Q: What does PBEsol give for the orthorhombic ordered Mg0.5Zn0.5Se (100) surface in Pmn2_1 (slab thickness = 4.1 Å)?
A: The surface energy per unit area is 0.4 J m⁻².

Q: What does r2SCAN+rVV10 give for In_Mg in rhombohedral Mg3Rh3Ge in R-3m (1/12 substitution)?
A: The near-Fermi-level density of states (DOS, window half-width ≈ 0.4 eV) is 0.242 states/eV per atom.

Task: estimate the PBEsol result for the (11-20) surface of RbPbTlBr6 in P312 (3.8 Å film).
Answer: IP 6.5 eV

Task: estimate the r2SCAN+D3(BJ)-ATM result for a neutral La vacancy (next to 3 Sb and 3 Te) in La8SnSb3Te4 in R-3m (32-atom cell).
Answer: near-Fermi-level density of states (DOS, window half-width ≈ 0.4 eV) 0.282 states/eV per atom

Task: estimate the LDA result for the (11-20) surface of MgMoN2 in P63/mmc (5.8 Å film).
Answer: work function 3.8 eV

Q: What does PBEsol give for the tetragonal TiNi3Al4 (100) surface in I4/mmm (slab thickness = 3.9 Å)?
A: The work function is 4.3 eV.

Task: estimate the r2SCAN result for La substituting for Ti in Ti3Ni4 in R-3 (1 in 12).
Answer: substitution energy 1.4 eV

Task: estimate the PBEsol result for cubic BaMgGe in P2_13.
Answer: incompressibility 30 GPa

Task: estimate the r2SCAN result for a neutral P interstitial in Y3PS2 in P-3m1 (24-atom cell, from the pure elements).
Answer: defect formation enthalpy ΔH_f 2.5 eV

Q: What does PBEsol give for vanadium at the niobium position in orthorhombic Ti3NbGe8 in C222 (1/4 substitution)?
A: The near-Fermi-level density of states (DOS, window half-width ≈ 0.4 eV) is 0.333 states/eV per atom.

Task: estimate the r2SCAN+SOC result for Y2Rh2Zn in C2/c (remark: doubtful: it includes the strain energy of another functional's geometry).
Answer: ΔE_f -0.8 eV atom⁻¹

Q: What does r2SCAN give for K_La in tetragonal La2FeIn8 in P4/mmm (1/8 substitution) (remark: not the ground state)?
A: The near-Fermi-level density of states (DOS, window half-width ≈ 0.4 eV) is 0.498 states/eV per atom, the spin polarisation of the electronic states near the Fermi level is -11.08 % and the highest spin moment of any atom is 2.626 Bohr magnetons.